compound & symmetry & theory & E_f [eV atom⁻¹] \\
\hline
monoclinic Rh2Sn6Ge & C2/m & r²SCAN & -0.2 \\
CuBe4O5 & Imma & r2SCAN+U & -2.6 \\
hexagonal YAu3O3 & P6_3/mmc & r²SCAN & -1.2 \\
monoclinic GaTiAsO6 & P2_1/c & r2SCAN+rVV10 & -2.3 \\
cubic Mn3Ni2N & P4_132 & r²SCAN & -0.3 \\
orthorhombic U3N5 & Cmcm & r²SCAN & -1.6 \\
monoclinic ZnBe2Te3 & Cc & r2SCAN+rVV10 & -0.5 \\
monoclinic NbNi3Se5 & C2/m & r2SCAN+rVV10 & -0.5 \\
monoclinic Mg3TiO5 & C2/c & r²SCAN & -3.1 \\
CsFeSiO4 & Pna21 & r²SCAN & -2.4 \\
monoclinic V3PdAu2 & C2/m & r²SCAN & -0.1 \\
monoclinic Sn2O & C2 & r2SCAN+rVV10 & -0.9 \\
V3Ni20B6 & Fm-3m & r²SCAN & -0.3 \\
YZn11 & Pm-3m & GGA-PBEsol & -0.2 \\
Heusler Rh2MnGe & Fm-3m & r2SCAN+rVV10 & -0.6 \\
hexagonal Ta5CuC4 & P6_3/mmc & r²SCAN & -0.5 \\